DFT results

## PbZn4S4Te [R3m]
r²SCAN results
V/N: 23.8 Å3/atom

## BaB$_2$GeO$_6$ [R$\bar{3}$, #148], -1.5% uniaxial deformation along [0001]
r²SCAN results
softest optical mode frequency at q = 0 (negative if unstable): 109.2 1/cm
average high-frequency dielectric constant: 3.107
directionally averaged long-wavelength refractive index: 1.763
optical birefringence (extraordinary minus ordinary): -0.099

## CaAgGaSe$_2$S [P1, #1]
PET-OMat-S (machine-learned potential) results
bulk modulus: 45 GPa

## Cd$_2$HgZnS$_4$ [R3m, #160], +1% uniaxial deformation along [1$\bar{1}$00]
GW (G0W0 from r2SCAN) results
computed energy band gap: 1.46 eV